DFT results

Within hybrid DFT (HSE06), the (010) surface plane of CuAg5 in Cm (slab thickness = 7.1 Å) is found to have a calculated electronic band gap of 0.00 eV.
Within HISS, the (11-20) surface plane of NbYN2 in P6_3/mmc (slab thickness = 7.9 Å) (remark: doubtful) is found to have a calculated electronic band gap of 0.24 eV.
The (110) surface plane of Au4HfMg3 in P4/mmm (slab thickness = 4.6 Å) was studied in hybrid DFT (HSE06), where its calculated electronic band gap equals 0.00 eV.
Within optB88-vdW, an atomically thin sheet of TaTe5 in Cmcm (1 layer thick) is found to have a calculated electronic band gap of 0.00 eV.
Within HISS, the (110) surface plane of Mo4Nb in I4/m (slab thickness = 15.0 Å) is found to have a calculated electronic band gap of 0.00 eV.
The (100) surface plane of Ga2InP2Sb in Imm2 (slab thickness = 8.1 Å) was studied in hybrid DFT (HSE06), where its calculated electronic band gap equals 1.40 eV.
Within HSEsol, ordered Hf0.5Zr2.5CP in Amm2 is found to have a calculated electronic band gap of 0.00 eV.
A (001) film of CsNaZnS2 (about 8 Å thick (on the ordered crystal's own axes), with Se for the outermost S) was studied in hybrid DFT (HSE06), where its calculated electronic band gap equals 2.89 eV.
Within r2SCAN+D3(BJ), an atomically thin sheet of Sn3TiS8 in P2/m (2 monolayers) is found to have a calculated electronic band gap of 0.79 eV.
The (010) surface of WSi2C3 in Imm2 (9.6 Å film) was studied in HISS, where its calculated electronic band gap equals 0.00 eV.
The (100) surface plane of Cu2SiSeTe2 in Cmc2_1 (slab thickness = 12.2 Å) was studied in DFT (r2SCAN), where its calculated electronic band gap equals 0.73 eV.
The (11-20) surface of GaAl3AsSb3 in P3m1 (8.5 Å film) was studied in hybrid DFT (HSE06), where its calculated electronic band gap equals 1.83 eV.
Within hybrid DFT (HSE06), the (10-10) surface plane of Nb2ScB6 in P6/mmm (slab thickness = 18.6 Å) is found to have a calculated electronic band gap of 0.00 eV.
Within DFT-PBEsol, the (111) surface plane of L12 Pd3Y in Pm-3m (slab thickness = 4.7 Å) is found to have a calculated electronic band gap of 0.00 eV. Measurements on bulk Pd3Y (Pm-3m) find a band gap of 0 eV (a metal, no gap).
Within mTASK, the (0001) surface plane of SnPtMg2 in P6_3/mmc (slab thickness = 8.4 Å) is found to have a calculated electronic band gap of 0.00 eV.
Within hybrid DFT (HSE06), MgCaF4 in C2/c is found to have a calculated electronic band gap of 9.24 eV.